[r²SCAN+rVV10] perovskite modification of NdScO3, space group Pnma, zero stress, pseudocubic axes with a ≤ b ≤ c (remark: not checked against measurements): average bond angle at anions shared by neighboring octahedra = 145.7 deg, largest deviation of α, β or γ from 90° = 2.2 deg
[r²SCAN+rVV10//rev-vdW-DF2] Ru(0001) with adsorbed CH3N(C)CH (remark: the same calculation in rev-vdW-DF2 missed its lab check): E_form (ref. CH4(g), NH3(g), H2(g)) = 3.38 eV
[r²SCAN + T-matrix and Boltzmann transport] α-alumina in R-3c, No. 167, point defect Co_{Al}, with 1 × 10²⁰ cm⁻³ of charge-neutral defects (remark: this method missed its lab check): mode-averaged phonon-defect scattering rate at 2 THz with only the interatomic force constants (IFCs) perturbed = 0.051 ns⁻¹, mode-averaged phonon-defect scattering rate at 3 THz with only the interatomic force constants (IFCs) perturbed = 0.28 ns⁻¹, mode-averaged phonon-defect scattering rate at 4 THz with only the interatomic force constants (IFCs) perturbed = 0.89 ns⁻¹, mode-averaged phonon-defect scattering rate at 6 THz with only the interatomic force constants (IFCs) perturbed = 4.8 ns⁻¹, mode-averaged phonon-defect scattering rate at 8 THz with only the interatomic force constants (IFCs) perturbed = 15 ns⁻¹, mode-averaged phonon-defect scattering rate at 12 THz with only the interatomic force constants (IFCs) perturbed = 34 ns⁻¹
[scalar-relativistic LDA] Cu + Pt system (two neutral atoms in free space), collision treated classically, repulsive wall only, lowest state found, as a function of relative translational energy (remark: not checked against measurements): elastic momentum-transfer cross section Q_m at 100 eV = 4.31 Å², elastic momentum-transfer cross section Q_m at 300 eV = 2.82 Å², elastic momentum-transfer cross section Q_m at 1000 eV = 1.63 Å², elastic momentum-transfer cross section Q_m at 3000 eV = 0.921 Å²
[RPBE ΔSCF on r²SCAN+rVV10 geometries] pristine CoSi2(111) terminated by a complete Si–Co–Si triple layer, C atom (bonded to 3 H and C; one of 2 alike) of intact adsorbed iPrOH, surface coverage 0.91 nm⁻² (remark: its lab check passed, but had no case like this; the hole is probably overscreened in this small cell): C 1s binding energy (referenced to the Fermi level, calibrated to one measured line) = 285.58 eV
[PBE0-D3(BJ)] gas-phase reaction CoCp(C2H4)2 → Co(C2H4)2 + Cp (remark: not checked against measurements): BDE_298 = 265.1 kJ mol⁻¹, ΔS_rxn at 298 K and 1 bar = 210 J/(mol K)
[PBEsol ΔSCF on HSE06 geometries] Si4O5N2 on Si(001), N atom (bonded to 3 Si at 1.74 to 1.79 Å; 2.6 Å from the defect's centre; 0.3 Å into the amorphous Si4O5N2 from the interface) at an O vacancy (charge 0; 2.7 Å into the amorphous Si4O5N2 from the interface) in a stack (remark: atoms' shifts narrowly missed their lab check; one small model of the interface): core-level shift (CLS) of N 1s from its mean binding energy inside the pristine (defect-free) amorphous Si4O5N2 = -0.66 eV, N 1s core-level shift in the initial-state approximation, relative to the average for atoms inside the amorphous Si4O5N2 in the absence of the defect = 0.39 eV, N 1s CLS, screening part (ref. mean line inside defect-free a-Si4O5N2) = -1.05 eV
[PBEsol on r²SCAN geometries] nickel disilicide in Fm-3m, No. 225, slip on (001) with slip vector [100], d = 1.35 Å between the atomic planes on either side of the cut (remark: not checked against measurements): unstable stacking-fault energy, relaxed only along the normal = 1591 mJ/m²
[r²SCAN+rVV10] a-SiBCN containing 8 at.% H (Si28B24N54C8H10 cell), reaction Si-N + NH3 → Si-NH2 + H-N of one molecule with one Si-N bond, one bond picked for low TS energy, r = 1.71 Å, attacked Si coordination: 2 N + 1 C, leaving N coordination: 3 Si (112°, 114° to the bond) (remark: the glass is a bond-switching model; this glass's gap and easiest reactions may be those of defects; the attacked bond doesn't fully break): change in zero-point energy from the isolated gas molecule and empty glass to the transition state = 0.00 eV, zero-point energy correction to the reaction energy (relative to the free gas and the empty glass) = 0.13 eV
[transition-state theory on rev-vdW-DF2//r²SCAN+rVV10 (no better than guessing on published processes)] W(110), with half a layer of O in threefold hollows (2×1) versus amorphous SiO2 with 4.1 OH per nm², initial uptake of HfCl4 with no inhibitor, precursor at 10 Pa (remark: this method missed its lab check on sticking probabilities; first steps on ideal surfaces, not a film's selectivity; one patch of a glass that a learned potential made; the slab has a lower form; this approach missed its lab check on selectivity; uptake on O-covered W may be too high): log10 of the uptake rate on O-covered W over that on SiO2 (150 °C) = 0.1, log10 of the uptake rate on O-covered W over that on SiO2 (250 °C) = 0.1
[PBE0-D3(BJ)] the gas-phase reaction SiCl4(C2H4) → SiCl4 + C2H4 (remark: a ligand is only loosely held): Si-C bond length to the leaving ligand in the reactant = 4.091 Å, total Wiberg-Mayer bond index to the leaving ligand = 0.00, net Bader charge on the leaving group in the reactant = 0.00 e, vertical electronic dissociation energy (unrelaxed fragments) = 10 kJ mol⁻¹
[r²SCAN+rVV10] anatase TiO2 co-doped with 1 In and 1 Sb on Ti sites per 8 formula units, space group P1, fully optimized lattice, most stable atomic arrangement found, axes referred to ideal anatase with a ≤ b (remark: this method missed its lab check; the cell is polar, so this may be a frozen ferroelectric's response): soft-mode wavenumber along a = 61 1/cm, soft TO mode frequency for E ∥ b = 51 1/cm, ω_soft (E ∥ c) = 346 1/cm, relative contribution of the soft mode to the lattice dielectric constant along a = 0.12, fractional soft-mode contribution to ε_ion along b = 0.28, soft-mode fraction of the ionic dielectric constant along c = 0.18
[r²SCAN+rVV10] Mo(110) surface with a 1/2 ML (2×1) oxygen overlayer in threefold sites, C atom (bonded to 3 H and O) of intact adsorbed MeOH, surface coverage 0.89 nm⁻²: bonded C–H distance = 1.09 Å, bonded C–O distance = 1.45 Å, perpendicular height above the outermost heavy atom of the adsorbate-free substrate = 2.0 Å
[rev-vdW-DF2] cyclo[CCCHCHCH] adsorbed on Al-terminated RuAl(100) precovered with 5.6 Cl per nm², in-plane cell area 1.07 nm² (remark: this method missed its lab check on clean surfaces; the layer rearranges into a higher form than its reference, and a lower one may exist; the search may have missed a lower arrangement of the layer): E_f (vs. CH4(g), H2(g)) = 5.98 eV, change in adsorption energy relative to the clean surface (positive = weaker binding) = 0.47 eV
[rev-vdW-DF2] Sb in place of one Pt atom in the top plane of the Pt(111) surface: Δz of Sb from the topmost clean-surface atoms (positive outward) = 0.20 Å, shift of Sb from its lattice site = 0.20 Å, closest antimony–platinum contact distance = 2.82 Å, Bader charge on Sb = 0.82 e, max. host atom displacement = 0.06 Å
[optB88-vdW//rev-vdW-DF2] the reaction Mo(HCl)(NH)Cl4* → Mo(NH)Cl4* + HCl* on Mo/N-terminated β-Mo2N(001) (remark: the same calculation in rev-vdW-DF2 missed its lab check): barrier height from the adsorbed reactant to the transition state = 0.52 eV
[r²SCAN on HSE06 geometries] hafnium oxide in Pca21, No. 29, point defect O_{i}, charge +1, spin 1/2, about C1 symmetry, nucleus: O with 3 Hf at 2.04 to 2.17 Å, 2.43 Å from the atom with the most spin (remark: this charge is never the stable one; the electron may be partly the host's own): ¹⁷O quadrupolar coupling constant C_Q = 1.10 MHz, local spin population from Voronoi analysis = 0.069 electrons
[HSE06 on r²SCAN geometries] single Na impurity atom in a bond-switched amorphous SiO2 network at ordinary density, +1 charge state, average over supercells (remark: not checked against measurements; the glass is a bond-switching model): migration barrier over 10 Å from the lowest-energy site = 0.42 eV
[optB88-vdW//rev-vdW-DF2] Cu(111): AlH(acac)* -> AlH* + acac*, acac: acetylacetonate (remark: the same calculation in rev-vdW-DF2 missed its lab check): barrier height from the adsorbed reactant to the transition state = 2.07 eV
[r²SCAN-D4//ωB97X-D3(BJ)] the gas-phase dissociative ionization e⁻ + AsH(NHMe)2 → As(NHMe)2 + H⁺ + 2 e⁻ (remark: not checked against measurements): thermochemical onset at 0 K = 16.43 eV
[PBEsol ΔSCF on r²SCAN+rVV10 geometries] pristine TiN(100), surface Ti atom (bonded to 5 N, and to O of the adsorbate; level with the adsorbate-free surface's top heavy atom; one of 2 alike) beside intact adsorbed CO2, surface coverage 0.86 nm⁻² (remark: its lab check passed, but had no case like this; its calibration, in a metal, may not carry over): Ti 2p3/2 binding energy (referenced to the Fermi level, calibrated to one measured line) = 455.00 eV
[ωB97X-D3(BJ)] gaseous CrO2Cl⁺, singlet, cation of: chlorodioxochromium: harmonic vibrational wavenumber (mode 1 of 6, in increasing order) = 223 1/cm, harmonic vibrational wavenumber (mode 2 of 6, in increasing order) = 250 1/cm, harmonic vibrational wavenumber (mode 3 of 6, in increasing order) = 429 1/cm, harmonic vibrational wavenumber (mode 4 of 6, in increasing order) = 580 1/cm, harmonic vibrational wavenumber (mode 5 of 6, in increasing order) = 1172 1/cm, harmonic vibrational wavenumber (mode 6 of 6, in increasing order) = 1198 1/cm
[ωB97X-D3(BJ)] gaseous MoO2Cl(OEt), name: chloro(ethoxo)dioxomolybdenum: zero-point energy = 2.158 eV
[RPBE on rescaled r²SCAN geometries] WSi2 in I4/mmm, free-standing 0.77 nm diameter [001] nanowire, 27 atoms per repeat, as W9Si18 (remark: not checked against measurements; run without spin, though it may be magnetic): formation energy per atom relative to the parent bulk crystal at 0 K = 0.940 eV per atom, surface excess energy based on nominal area at 0 K = 2.11 J m-2